First-principles data

Crystal; Space group; Method; Result
monoclinic Pb₃TeSe₂; #15; r2SCAN+rVV10; "occupied Te 5p band centre relative to the VBM -2.15 eV; Se 4p orbital occupancy per atom 4.6; occupied Se 4p band centre relative to the VBM -2.40 eV"
rhombohedral lacunar spinel GaMo₄Se₈; -; DFT-r2SCAN; occupied Se 4p band centre relative to the VBM -3.32 eV
monoclinic Rb₂GeSe₃; #12; r2SCAN+rVV10; occupied Se 4p band centre relative to the VBM -1.39 eV
triclinic Np₂I₈Br; #1; r2SCAN+rVV10; occupied Br 4p band centre relative to the VBM -2.76 eV
orthorhombic Rb₂Mg₃GeAs₄; #21; r2SCAN+rVV10; "occupied As 4s band centre relative to the VBM -9.87 eV; As 4p orbital occupancy per atom 4.4; occupied As 4p band centre relative to the VBM -1.78 eV"
Ba3InS4Cl; I4/mcm; r2SCAN+rVV10; "occupied S 3p band centre relative to the VBM -1.21 eV; Cl 3p orbital occupancy per atom 5.8; occupied Cl 3p band centre relative to the VBM -2.96 eV"
monoclinic BaAg₂SiTe₂Se₂; #5; r2SCAN+rVV10; "occupied Te 5s band centre relative to the VBM -11.82 eV; Te 5p orbital occupancy per atom 4.7; occupied Te 5p band centre relative to the VBM -3.30 eV; Se 4p orbital occupancy per atom 4.8; occupied Se 4p band centre relative to the VBM -3.78 eV"
trigonal CsLiThBr₆; #163; r2SCAN+rVV10; occupied Br 4p band centre relative to the VBM -0.91 eV